Computed values

RhCl(CO)2 adsorbed on Al/Rh-terminated RhAl(110) precovered with 3.0 CH3CH(CH2)CH3 per nm², 1.01 nm² cell / rev-vdW-DF2 / shortest interfacial Rh–Al bond, adsorbate Rh to surface Al: 2.41 Å / shortest Rh(adsorbate)–Rh(surface) bond length: 2.76 Å / shortest interfacial C–Rh bond, adsorbate C to surface Rh: 1.96 Å / shortest interfacial Cl–Al bond, adsorbate Cl to surface Al: 2.44 Å / shortest interfacial Cl–Rh bond, adsorbate Cl to surface Rh: 2.69 Å / longest Rh-C bond length in the adsorbate: 2.01 Å